DFT results

With r²SCAN, we obtain for Mn at the Mo/SiO2 coincidence phase boundary, (110) plane of Mo against the O-terminated (0001) plane of α-quartz SiO2 (substituting on the most open Mo site, one solute atom per 1.19 nm², matched at 17:6 surface cells, rotated by 4.7°, SiO2 strained by -0.9% and -4.3%) (remark: not checked against measurements; an idealized interface, with no sites tried inside the SiO2; the partner has distorted) an E_seg relative to a substitutional site in bulk Mo (negative if bound) of 0.06 eV. Calculations on Mo Σ7 (321)[-111] symmetric tilt GB (bcc) containing Zr (substituting on the most open Mo site, one solute atom per 0.93 nm²) with r²SCAN (remark: this method missed its lab check) yield an E_seg relative to a substitutional site in bulk Mo (negative if bound) of -0.95 eV. With r²SCAN, we obtain for F at the Mo/TiN coincidence phase boundary, (110) plane of Mo against the Ti-terminated (111) plane of TiN (most stable interstitial site, one solute atom per 0.98 nm², matched at 14:13 surface cells, rotated by 0.8°, TiN strained by 0.2% and -2.7%) (remark: not checked against measurements; an idealized interface, with no sites tried inside the TiN) an E_seg relative to a substitutional site in bulk Mo (negative if bound) of -3.04 eV. Calculations on Re at the Mo/β-Si3N4 coincidence phase boundary, (110) plane of Mo against (0001) plane of β-Si3N4 (substituting for Mo 3.1 Å from the interface plane, one solute atom per 1.05 nm², matched at 15:2 surface cells, rotated by 19.5°, Si3N4 strained by 3.6% and 1.5%) with r²SCAN (remark: not checked against measurements; an idealized interface, with no sites tried inside the Si3N4) yield an E_seg relative to a substitutional site in bulk Mo (negative if bound) of -0.09 eV.